First-principles data

Formula	Symmetry	System	Functional	Remark	Result
V4SbSe8	I-4m2, no. 119	neutral H interstitial defect, 26-atom simulation cell	TASK	-	density of states within about 0.4 eV of the Fermi level 0.402 states/eV per atom; spin polarisation near the Fermi level 53.32 %; net spin moment of the cell 11.53 μB; largest spin moment on one atom 1.880 μB
Na2Cu2CrTe4	C2/m	(010) surface, 4.0 Å film	PBEsol+DMFT	-	largest lasting moment of a d shell in the paramagnet 3.231 μB; largest instantaneous moment of a d shell 3.553 μB
Cd2Pb8SeS5Te4	Cm, no. 8	-	HSE06	doubtful: the cells may differ in a second way, such as a distortion that only some of them made, so their differences needn't come from the stated change	energy of mixing from Pb4CdSe3Te2 and Pb4CdS3Te2 in the R-3m structure -2.085 meV/atom
BiSrLi	P4/nmm, no. 129	-	PBEsol	-	volume 28.5 Å³ per atom
InSb2Se	R3m, no. 160	2D sheet, layer count 3	rVV10	-	cleavage energy 0.60 J/m²
ZnRu2Y3	P4/mmm, no. 123	(110) face, slab thickness = 9.6 Å	r²SCAN	doubtful	density of states within about 0.2 eV of the Fermi level 0.751 states/eV per atom
Zr3Sb4	I4/mmm	Hf substituting for Zr (14-fold site), 1 in 15	r²SCAN	-	lattice constant a 3.853 Å; lattice constant c 22.44 Å; mean distance from the doped site to its 14 nearest neighbours 3.385 Å; change in volume per atom -0.141 %
RhLaGeO	P4/nmm, no. 129	(100) face, slab thickness = 4.1 Å	HSE06	doubtful: the k-points may have missed a band edge, or a crossing of bands	theoretical smallest direct gap 1.176 eV
CaSe2O5	C2/c, no. 15	(001) face, slab thickness = 5.4 Å	HSE06	-	electron affinity 2.02 eV
Au3TiMg2	P4/mmm, no. 123	(110) face, slab thickness = 8.9 Å	HSE06	-	net magnetic moment 0.24 μB per atom
ReMoS2Te2	Imm2, no. 44	(110) face, slab thickness = 5.0 Å	r²SCAN	-	surface energy 0.51 J/m²
ordered Sn0.375Ge0.625	Cm, no. 8	neutral vacancy on the Sn sublattice (site 3 of 3), 32-atom simulation cell	r²SCAN	-	mean outward shift of the defect site's first shell of neighbours -0.179 Å; largest shift of a host atom 0.607 Å